TM predicts that RaCr2Bi2 (I4/mmm) (at 2 GPa) has a calculated band gap of 0.00 eV.
HISS gives CaTiF5 (C2/c) a calculated band gap of 4.84 eV.